BeAl2Se4 (I-4, tetragonal), temperature: 300 / Boltzmann equation in r2SCAN+rVV10 / average lattice thermal conductivity at 300 K (r2SCAN+rVV10): 15.9 W m-1 K-1 / 300 K lattice thermal conductivity (LTC) in the lowest-κ direction from r2SCAN Boltzmann transport calculations: 15.30 W m-1 K-1 / max/min LTC anisotropy at 300 K (DFT-r2SCAN + BTE): 1.11 / mean phonon Γ/ω at 300 K (r2SCAN BTE): 0.51 % / off-diagonal share of the lattice thermal conductivity at 300 K from r2SCAN Boltzmann transport: 0.37 %
Zr2Co2SnTe (I-42d, tetragonal), temperature: 300 / Boltzmann equation in r2SCAN+rVV10 / average lattice thermal conductivity at 300 K (r2SCAN+rVV10): 19.4 W m-1 K-1 / 300 K lattice thermal conductivity (LTC) in the lowest-κ direction from r2SCAN Boltzmann transport calculations: 17.49 W m-1 K-1 / max/min LTC anisotropy at 300 K (DFT-r2SCAN + BTE): 1.17 / mean phonon Γ/ω at 300 K (r2SCAN BTE): 0.47 % / off-diagonal share of the lattice thermal conductivity at 300 K from r2SCAN Boltzmann transport: 3.84 %
Cs4Pb3Ge (P-43n, cubic), temperature: 300 / Boltzmann equation in r2SCAN+rVV10 / average lattice thermal conductivity at 300 K (r2SCAN+rVV10): 0.23 W m-1 K-1 / 300 K lattice thermal conductivity (LTC) in the lowest-κ direction from r2SCAN Boltzmann transport calculations: 0.23 W m-1 K-1 / max/min LTC anisotropy at 300 K (DFT-r2SCAN + BTE): 1.00 / mean phonon Γ/ω at 300 K (r2SCAN BTE): 6.24 % / off-diagonal share of the lattice thermal conductivity at 300 K from r2SCAN Boltzmann transport: 39.03 %
CsRbBiSb (P2_12_12_1, orthorhombic), temperature: 300 / Boltzmann equation in r2SCAN+rVV10 / average lattice thermal conductivity at 300 K (r2SCAN+rVV10): 0.27 W m-1 K-1 / 300 K lattice thermal conductivity (LTC) in the lowest-κ direction from r2SCAN Boltzmann transport calculations: 0.21 W m-1 K-1 / max/min LTC anisotropy at 300 K (DFT-r2SCAN + BTE): 1.72 / mean phonon Γ/ω at 300 K (r2SCAN BTE): 4.40 % / off-diagonal share of the lattice thermal conductivity at 300 K from r2SCAN Boltzmann transport: 28.00 %
CsRbInSb2 (Pnma, orthorhombic), temperature: 300 / Boltzmann equation in r2SCAN+rVV10 / average lattice thermal conductivity at 300 K (r2SCAN+rVV10): 0.22 W m-1 K-1 / 300 K lattice thermal conductivity (LTC) in the lowest-κ direction from r2SCAN Boltzmann transport calculations: 0.19 W m-1 K-1 / max/min LTC anisotropy at 300 K (DFT-r2SCAN + BTE): 1.25 / mean phonon Γ/ω at 300 K (r2SCAN BTE): 5.06 % / off-diagonal share of the lattice thermal conductivity at 300 K from r2SCAN Boltzmann transport: 46.94 %
VWReS6 (P6_3/m, hexagonal), temperature: 300 / Boltzmann equation in r2SCAN+rVV10 / average lattice thermal conductivity at 300 K (r2SCAN+rVV10): 44.8 W m-1 K-1 / mean phonon Γ/ω at 300 K (r2SCAN BTE): 0.24 % / off-diagonal share of the lattice thermal conductivity at 300 K from r2SCAN Boltzmann transport: 0.15 %
InGa2N3 (Cmc2_1, orthorhombic), temperature: 300 / Boltzmann equation in r2SCAN+rVV10 / average lattice thermal conductivity at 300 K (r2SCAN+rVV10): 75.9 W m-1 K-1 / 300 K lattice thermal conductivity (LTC) in the lowest-κ direction from r2SCAN Boltzmann transport calculations: 55.09 W m-1 K-1 / max/min LTC anisotropy at 300 K (DFT-r2SCAN + BTE): 1.74 / mean phonon Γ/ω at 300 K (r2SCAN BTE): 0.24 % / off-diagonal share of the lattice thermal conductivity at 300 K from r2SCAN Boltzmann transport: 0.15 %
BeSeO4 (I-4), temperature: 300 / Boltzmann equation in r2SCAN+rVV10 / average lattice thermal conductivity at 300 K (r2SCAN+rVV10): 19.4 W m-1 K-1 / 300 K lattice thermal conductivity (LTC) in the lowest-κ direction from r2SCAN Boltzmann transport calculations: 17.27 W m-1 K-1 / max/min LTC anisotropy at 300 K (DFT-r2SCAN + BTE): 1.19 / mean phonon Γ/ω at 300 K (r2SCAN BTE): 0.96 % / off-diagonal share of the lattice thermal conductivity at 300 K from r2SCAN Boltzmann transport: 0.54 %
Ag3AuGa4Te8 (P-4), temperature: 300 / Boltzmann equation in r2SCAN+rVV10 / average lattice thermal conductivity at 300 K (r2SCAN+rVV10): 0.61 W m-1 K-1 / 300 K lattice thermal conductivity (LTC) in the lowest-κ direction from r2SCAN Boltzmann transport calculations: 0.51 W m-1 K-1 / max/min LTC anisotropy at 300 K (DFT-r2SCAN + BTE): 1.29 / mean phonon Γ/ω at 300 K (r2SCAN BTE): 5.13 %
Tl2BaSnTe4 (P-42_1c, tetragonal), temperature: 300 / Boltzmann equation in r2SCAN+rVV10 / average lattice thermal conductivity at 300 K (r2SCAN+rVV10): 0.27 W m-1 K-1 / 300 K lattice thermal conductivity (LTC) in the lowest-κ direction from r2SCAN Boltzmann transport calculations: 0.24 W m-1 K-1 / max/min LTC anisotropy at 300 K (DFT-r2SCAN + BTE): 1.23 / mean phonon Γ/ω at 300 K (r2SCAN BTE): 4.94 % / off-diagonal share of the lattice thermal conductivity at 300 K from r2SCAN Boltzmann transport: 34.87 %
Be5Te4Se (R3m, rhombohedral), temperature: 300 / Boltzmann equation in r2SCAN+rVV10 / average lattice thermal conductivity at 300 K (r2SCAN+rVV10): 46.8 W m-1 K-1 / 300 K lattice thermal conductivity (LTC) in the lowest-κ direction from r2SCAN Boltzmann transport calculations: 35.04 W m-1 K-1 / max/min LTC anisotropy at 300 K (DFT-r2SCAN + BTE): 1.51 / mean phonon Γ/ω at 300 K (r2SCAN BTE): 0.39 % / off-diagonal share of the lattice thermal conductivity at 300 K from r2SCAN Boltzmann transport: 0.28 %